First-principles data

B(ads) on tetragonal WSi2(112), Si-terminated
functional: rev-vdW-DF2
remark: this method missed its lab check; an adsorbed atom has sunk below the surface
formation energy w.r.t. BH3(g) + H2(g): -0.48 eV

fcc Cu(111) / D513 Cu2Al3(11-20) junction, bottom layer named first, 20:3 surface-cell coincidence, residual strain ≤ 1.6%, close-packed rows at 13° to those of the preceding crystal
functional: r2SCAN
remark: an idealized interface
Bader charge per area on the lower Cu (positive = electron loss): -4.3 e/nm²
net charge per unit area of the upper Cu2Al3 from Bader analysis: 4.3 e/nm²

layer-doped Pca21 HfO2 (Al cation fraction 6.25%, adjacent cation planes parallel to the ab plane filled in succession, charge compensated by vacancies on 1.56% of the O sublattice), Hf30Al2O63 cell at its equilibrium lattice parameters
functional: LDA
remark: not checked against measurements
theoretical bandgap energy (counting any defect levels): 4.1 eV

a-InGaZnO4 (low density, 4.75 g/cc), O atom (bonded to 1 In and 2 Ga at 1.84 to 2.24 Å), defect-free quenched configuration #3
functional: r2SCAN with semicore states
remark: such values missed their lab check; a learned potential made the glass
¹⁷O NMR quadrupolar coupling parameter C_Q: 5.40 MHz